First-principles data

Compound  Space group  Functional  Remark  Result
TiNb2Mo5  I4/mmm  PET-OMAD-S (machine-learned potential)  -  shear modulus (Hill average) 58.38 GPa; Young's modulus (Hill average) 160.2 GPa; highest zone-centre vibration of the computed cell 276.5 cm⁻¹; energy of mixing from Ti3Mo5 and Nb3Mo5 in the Im-3m structure -6.017 meV/atom; Poisson's ratio (Hill average) 0.372; longitudinal speed of sound in a polycrystal 5.518 km/s
intermetallic AgIn12Bi6  R-3  SevenNet-0 (machine-learned potential)  doubtful: it relaxed to a cell whose proportions differ from the given one's by over 8%  shear modulus (Hill average) 2.25 GPa; Young's modulus (Hill average) 6.60 GPa; elastic constant C11 36.49 GPa; elastic constant C12 33.33 GPa; elastic constant C13 29.90 GPa; elastic constant C33 37.27 GPa
cubic antiperovskite Ca3GeO  Pm-3m  DFT-PBEsol  -  shear modulus (Hill average) 53.12 GPa; Young's modulus (Hill average) 124.5 GPa; elastic constant C11 135.4 GPa; elastic constant C12 27.14 GPa; elastic constant C44 52.45 GPa; Poisson's ratio (Hill average) 0.172
GeSbSe  C2/m  MACE-MPA-0+D3(BJ) (machine-learned potential)  -  shear modulus (Hill average) 11.98 GPa; Young's modulus (Hill average) 32.09 GPa; Poisson's ratio (Hill average) 0.340
barium strontium rhodium germanide (BaSrRhGe)  R3m  PET-MAD-S 1.6 (machine-learned potential)  -  shear modulus (Hill average) 7.42 GPa; Young's modulus (Hill average) 20.09 GPa; elastic constant C11 59.37 GPa; elastic constant C12 29.36 GPa; elastic constant C13 6.78 GPa; elastic constant C33 26.71 GPa
cadmium mercury zinc telluride (CdHg2Zn3Te6)  P31m  Stillinger-Weber (force field)  -  shear modulus (Hill average) 18.16 GPa; Young's modulus (Hill average) 48.41 GPa; highest zone-centre vibration of the computed cell 265.7 cm⁻¹; energy of mixing from CdZnTe2 and HgZnTe2 in the P3m1 structure -0.031 meV/atom; Poisson's ratio (Hill average) 0.333; longitudinal speed of sound in a polycrystal 3.312 km/s
intermetallic WTa6  C2/m  PET-MAD-S 1.6 (machine-learned potential)  -  shear modulus (Hill average) 43.19 GPa; Young's modulus (Hill average) 118.1 GPa; highest zone-centre vibration of the computed cell 137.9 cm⁻¹; Poisson's ratio (Hill average) 0.367; longitudinal speed of sound in a polycrystal 3.479 km/s; transverse speed of sound in a polycrystal 1.595 km/s
Ca2SiSe4  Cmmm  DFT-r2SCAN  -  shear modulus (Hill average) 28.06 GPa; Young's modulus (Hill average) 69.48 GPa; Poisson's ratio (Hill average) 0.238; longitudinal speed of sound in a polycrystal 4.697 km/s; transverse speed of sound in a polycrystal 2.754 km/s; elastic Debye temperature 302.3 K
intermetallic VRuNiGa  I-4m2  MACE-MPA-0 (machine-learned potential)  -  shear modulus (Hill average) 58.41 GPa; Young's modulus (Hill average) 159.0 GPa; elastic constant C11 239.4 GPa; elastic constant C12 137.7 GPa; elastic constant C13 186.1 GPa; elastic constant C33 241.2 GPa
titanium oxide (Ti5O2)  C2/c  MACE-MPA-0 (machine-learned potential)  -  shear modulus (Hill average) 62.79 GPa; Young's modulus (Hill average) 163.7 GPa; Poisson's ratio (Hill average) 0.303; longitudinal speed of sound in a polycrystal 6.699 km/s; transverse speed of sound in a polycrystal 3.560 km/s; elastic Debye temperature 503.8 K
NbMoHfTiO8  P2  PET-OMat-S (machine-learned potential)  -  shear modulus (Hill average) 40.36 GPa; Young's modulus (Hill average) 112.0 GPa; highest zone-centre vibration of the computed cell 798.7 cm⁻¹; energy of mixing from NbMoTi2O8 and NbMoHf2O8 in the C222 structure 0.854 meV/atom; Poisson's ratio (Hill average) 0.388; longitudinal speed of sound in a polycrystal 6.281 km/s
intermetallic RhNiAl2  Fm-3m  PET-OMat-S (machine-learned potential)  -  shear modulus (Hill average) 38.49 GPa; Young's modulus (Hill average) 107.4 GPa; elastic constant C11 177.8 GPa; elastic constant C12 167.0 GPa; elastic constant C44 103.7 GPa; Poisson's ratio (Hill average) 0.395
intermetallic Zr2RhCo  Cmcm  MACE-MPA-0 (machine-learned potential)  -  shear modulus (Hill average) 38.34 GPa; Young's modulus (Hill average) 105.0 GPa; highest zone-centre vibration of the computed cell 198.3 cm⁻¹; Poisson's ratio (Hill average) 0.369; longitudinal speed of sound in a polycrystal 4.764 km/s; transverse speed of sound in a polycrystal 2.170 km/s
Cs3K3Te2SSe3  R3  DFT-PBEsol  -  shear modulus (Hill average) 6.83 GPa; Young's modulus (Hill average) 17.72 GPa; highest zone-centre vibration of the computed cell 357.3 cm⁻¹; energy of mixing from CsKTeSe and CsKSSe in the P3m1 structure 5.092 meV/atom; Poisson's ratio (Hill average) 0.296; longitudinal speed of sound in a polycrystal 2.571 km/s
intermetallic Yb2AgAuIn4  Amm2  DFT-PBEsol  -  shear modulus (Hill average) 33.37 GPa; Young's modulus (Hill average) 85.95 GPa; highest zone-centre vibration of the computed cell 157.1 cm⁻¹; energy of mixing from YbAuIn2 and YbAgIn2 in the Cmcm structure 2.509 meV/atom; Poisson's ratio (Hill average) 0.288; longitudinal speed of sound in a polycrystal 3.322 km/s
intermetallic Y4Fe4InGa  C2/m  PET-OMat-S (machine-learned potential)  -  shear modulus (Hill average) 34.41 GPa; Young's modulus (Hill average) 89.86 GPa; highest zone-centre vibration of the computed cell 340.7 cm⁻¹; energy of mixing from Y2Fe2In and Y2Fe2Ga in the Cmmm structure 6.903 meV/atom; Poisson's ratio (Hill average) 0.306; longitudinal speed of sound in a polycrystal 4.438 km/s
PtPdNi2SiGe3  Pm  MACE-MPA-0 (machine-learned potential)  -  shear modulus (Hill average) 52.78 GPa; Young's modulus (Hill average) 140.2 GPa; highest zone-centre vibration of the computed cell 345.1 cm⁻¹; energy of mixing from PtPdNi2Ge4 and PtPdNi2Si4 in the Pm structure 5.162 meV/atom; Poisson's ratio (Hill average) 0.328; longitudinal speed of sound in a polycrystal 4.691 km/s
BaSrCoVO6  F-43m  SG4  -  shear modulus (Hill average) 105.2 GPa; Young's modulus (Hill average) 264.8 GPa; highest zone-centre vibration of the computed cell 715.6 cm⁻¹; Poisson's ratio (Hill average) 0.259; longitudinal speed of sound in a polycrystal 7.095 km/s; transverse speed of sound in a polycrystal 4.045 km/s
intermetallic Sr4AgAu3Bi4  P-43m  DFT-PBEsol  -  shear modulus (Hill average) 21.02 GPa; Young's modulus (Hill average) 55.29 GPa; highest zone-centre vibration of the computed cell 138.0 cm⁻¹; energy of mixing from SrAuBi and SrAgBi in the F-43m structure 1.735 meV/atom; Poisson's ratio (Hill average) 0.315; longitudinal speed of sound in a polycrystal 2.959 km/s
intermetallic Co2Pt4Ni3  C2/m  MACE-MPA-0 (machine-learned potential)  -  shear modulus (Hill average) 76.33 GPa; Young's modulus (Hill average) 205.2 GPa; Poisson's ratio (Hill average) 0.344; longitudinal speed of sound in a polycrystal 4.658 km/s; transverse speed of sound in a polycrystal 2.270 km/s; elastic Debye temperature 319.8 K
Ta7Ir6  R-3m  PET-OMat-S (machine-learned potential)  -  shear modulus (Hill average) 123.0 GPa; Young's modulus (Hill average) 318.9 GPa; elastic constant C11 460.1 GPa; elastic constant C12 169.6 GPa; elastic constant C13 152.5 GPa; elastic constant C33 481.1 GPa
Zr6SeS3  Amm2  DFT-PBEsol  -  shear modulus (Hill average) 61.09 GPa; Young's modulus (Hill average) 153.6 GPa; highest zone-centre vibration of the computed cell 310.5 cm⁻¹; energy of mixing from Zr3Se2 and Zr3S2 in the I4/mmm structure 12.88 meV/atom; Poisson's ratio (Hill average) 0.257; longitudinal speed of sound in a polycrystal 5.472 km/s
intermetallic Ca2IrPdZn  Imm2  PET-MAD-S 1.6 (machine-learned potential)  -  shear modulus (Hill average) 36.88 GPa; Young's modulus (Hill average) 95.47 GPa; Poisson's ratio (Hill average) 0.294; longitudinal speed of sound in a polycrystal 4.199 km/s; transverse speed of sound in a polycrystal 2.267 km/s; elastic Debye temperature 275.0 K
intermetallic ZrCr2Al4  I4/mmm  SevenNet-l3i5 (machine-learned potential)  -  shear modulus (Hill average) 57.25 GPa; Young's modulus (Hill average) 149.8 GPa; elastic constant C11 199.3 GPa; elastic constant C12 123.4 GPa; elastic constant C13 68.51 GPa; elastic constant C33 252.2 GPa